RPBE//rev-vdW-DF2 gives COOH* → CO2* + H* on Ru(0001) (remark: not checked against measurements) a reaction energy (each species adsorbed separately) of 0.04 eV.